- H at the Σ13 symmetric tilt grain boundary of fcc Cu with boundary plane (320) and tilt axis [001], one solute atom per 0.69 nm²: RPBE (remark: the same calculation in r2SCAN missed its lab check) segregation energy from an interstitial site in bulk Cu (negative if bound) (most stable site) -0.19 eV
- interstitial C at the asymmetric 53° grain boundary (12 -10 -2 3)/(-4 -6 10 13) in hcp Ru, site ranked 117 of 123 from the most stable by a learned potential, 0.77 solute atoms per nm²: r2SCAN shortest C-Ru distance 1.85 Å, Bader charge of the C solute -0.76 e, Voronoi volume of the C solute 9.3 Å³
- wurtzite ZnO (P63mc), F on O's site next to a vacancy of O, in the lowest form on its migration path: HSE06 (remark: a rival form or path lies close; not checked against measurements) relaxation volume (charge +1, Fermi level at the valence band top) -1.9 Å³, relaxation volume (charge +1, Fermi level at the conduction band bottom) 0.7 Å³
- monoclinic InGaZnO₄ (P2/m, No. 10), Co incorporated on the Ga sublattice, with its cations ordered, in its lowest form at each charge: HSE06 (remark: the spin is unsure; the supercell may bias an open shell's anisotropy; not checked against measurements) transition level above the valence band top at a hydrostatic volume change of -1.5% (+1/0) 0.446 eV, transition level above the valence band top at a hydrostatic volume change of +1.5% (+1/0) 0.421 eV, transition level above the valence band top at -2% biaxial strain in the (001) plane (+1/0) 0.430 eV, transition level above the valence band top at +2% biaxial strain in the (001) plane (+1/0) 0.448 eV, transition level above the valence band top at -1% strain under uniaxial stress along [100] (+1/0) 0.411 eV, transition level above the valence band top at +1% strain under uniaxial stress along [100] (+1/0) 0.456 eV
- aqueous cleavage of the Ge-F bond of [GeF5-F]²⁻ by water, 3 further explicit waters, in pure water, dissociative path: ωB97M-V/SMD//B3LYP-D4 (remark: this method missed its lab check; continuum solvation is poor at so high a charge) gas-phase electronic part of the Gibbs energy barrier at 25 °C -163.8 kJ/mol, continuum solvation part of the Gibbs energy barrier at 25 °C 216.1 kJ/mol, zero-point part of the Gibbs energy barrier at 25 °C 2.8 kJ/mol, thermal enthalpy part of the Gibbs energy barrier at 25 °C 2.3 kJ/mol, entropic (-TΔS) part of the Gibbs energy barrier at 25 °C 36.4 kJ/mol
- amorphous SiO₂ with 4.1×10¹⁴ OH/cm², reaction PhPO3H2 → C6H6O3P* + H* (by O-H scission, opening one of the surface's Si-O bonds; PhPO3H2 = phenylphosphonic acid), 1.45 nm² cell, gas at 10 Pa: transition-state theory on rev-vdW-DF2//r2SCAN+rVV10 (remark: this method missed its lab check on sticking probabilities; one patch of a glass that a learned potential made; the slab has a lower form; with estimated vibrations) log10 of the rate constant of the reaction from the adsorbed state in s⁻¹ (250 °C) 1.1
- monoclinic ZrO₂ (P2₁/c, No. 14), Rh incorporated on the Zr sublattice, net spin 1 μB at charge 0 and 0 μB at charge -1: DD-r2SCAN + one-dimensional multiphonon theory with HSE06 coupling (remark: the host also self-traps holes; from an extrapolated curve; other routes probably dominate; such values missed their lab check badly, and real capture can be far faster) direct multiphonon capture cross-section at 300 K (hole capture at charge -1) 6.6e-20 cm²
- amorphous Ga-Zn oxide (Ga:Zn = 2:1), O atom (neighbours Ga at 1.89 Å (which has 3 O), Ga at 1.89 Å (4 O), Ga at 1.89 Å (3 O); 2.65 Å from the defect) at an O vacancy holding one H (charge 0; as H on metal; the missing O was bonded to 2 Ga and 1 Zn; nearest metals Zn at 1.9 Å, Ga at 2.0 Å, Ga at 2.5 Å, Ga at 2.7 Å and Ga at 3.2 Å): LAK on r2SCAN geometries (remark: a learned potential made the glass; this form is never the stable one in HSE06) net s spin on the atom (in its PAW sphere) 0.008 electrons, net p spin on the atom (in its PAW sphere) 0.086 electrons